First-principles data

| crystal | symmetry | system | method | remark | result |
|---|---|---|---|---|---|
| Cu2AlBSe4 | I-4, no. 82 | Mg_Cu, Wyckoff position 2c at (0, 0.5, 0.25) | r²SCAN with HSE06 band edges | - | transition level above valence band (+1/-1) 2.18 eV; transition level below conduction band (+1/-1) 0.46 eV |
| chalcopyrite BeSiN2 | I-42d | N vacancy | DD-RSH-CAM | further charges may be stable | transition level above valence band (+3/+1) 1.43 eV; transition level below conduction band (+3/+1) 4.38 eV; transition level above valence band (+1/0) 5.23 eV; transition level below conduction band (+1/0) 0.57 eV; transition level above valence band (0/-1) 5.61 eV; transition level below conduction band (0/-1) 0.20 eV |
| Cd3ZnTe4 | P-43m, no. 215 | Li_Cd | hybrid DFT (HSE06) | - | transition level above valence band (0/-1) 0.08 eV; transition level below conduction band (0/-1) 1.63 eV |
| C | Fd-3m, no. 227 | As_C-C_i complex | DFT (r2SCAN) | - | transition level above valence band (+2/+1) -0.40 eV; transition level above valence band (+1/0) 0.93 eV; transition level above valence band (0/-1) 3.72 eV |
| Mg2Ti3O8 | P63mc | Mg on Ti's site | r²SCAN with HSE06 band edges | further charges may be stable | transition level above valence band (-1/-2) 1.67 eV; transition level below conduction band (-1/-2) 2.72 eV |
| thoreaulite (SnTa2O6) | - | Va_O, site (0.07, 0.08, 0.59), multiplicity 8, Wyckoff letter f | hybrid DFT (HSE06) | further charges may be stable | transition level above valence band (+2/+1) 1.88 eV; transition level below conduction band (+2/+1) 1.15 eV; transition level above valence band (+1/0) 1.90 eV; transition level below conduction band (+1/0) 1.13 eV |
| CsKZrS3 | C2/c, no. 15 | Ba_K | r²SCAN+rVV10 with HSE06 band edges | further charges may be stable | transition level above valence band (+1/0) 2.30 eV; transition level below conduction band (+1/0) 0.70 eV |
| pre-perovskite PbTiO3 | I4/m | interstitial O | hybrid DFT (HSE06) | - | transition level above valence band (0/-2) 1.91 eV; transition level below conduction band (0/-2) 1.60 eV |